With HSE06, we obtain for a (001)-oriented film of Mg1 N2 Zr1 (about 11 Å thick ({11-20} on the underlying hexagonal axes), with Ca for the outermost Mg) an electron affinity of 1.4 eV.

Calculations on an ultrathin sheet of monoclinic Hf3 S4 Se1 Te1 (Cm) (1 layer) with vdW-DF3-opt2 (remark: doubtful) yield an electron affinity of 5.2 eV.